First-principles data

In6O12W in R-3; r2SCANh; ε_∞: 4.52; frequency of the lowest Γ-point optical mode: 94 cm^-1; highest optical phonon frequency for q → 0 including the nonanalytic term: 838 cm^-1
Cu2Ga7Rh in P4/mnc, (111) facet; r²SCAN; work function: 4.28 eV
Ag2CdGeSe2Te2 in C2; r2SCAN+rVV10; bulk modulus B_0: 43 GPa
CN2O2Tm2 in P-3m1; r2SCAN+rVV10; mass per unit volume: 7.43 g/cc; ΔE vs. competing phases: -63 meV atom⁻¹
Br7Mo3Rb in Cc; r2SCAN+U+rVV10; calculated energy of the absorption threshold above the fundamental gap: 0.00 eV
CuMg3O4 in I4/mmm; r²SCAN; shear elastic modulus: 108 GPa; elastic modulus: 269 GPa
Cu2S2SeSn in Cc; r2SCANh; calculated direct gap E_g^dir: 0.52 eV; mass per unit volume: 5.13 g/cc; ΔE vs. competing phases: -4 meV atom⁻¹
O7Ti2V2 in P-1; r²SCAN; frequency of the lowest Γ-point optical mode: 133 cm^-1
Ge5Te6 in C2/m; HSE06; calculated direct gap E_g^dir: 0.68 eV; calculated band gap with SOC: 0.26 eV
Al5O12Sc3 in Ia-3d; PBE0; calculated direct gap E_g^dir: 6.67 eV; mass per unit volume: 3.87 g/cc; ΔE vs. competing phases: 32 meV atom⁻¹
Ga4ScTi2 in I4/mmm; r²SCAN; mass per unit volume: 5.92 g/cc; ΔE vs. competing phases: -7 meV atom⁻¹; cohesion energy: 4.11 eV per atom; total density of states (TDOS) at E_F: 0.49 per eV per atom
Hf3Zr2N4 in C2/m; r²SCAN; bulk modulus B_0: 228 GPa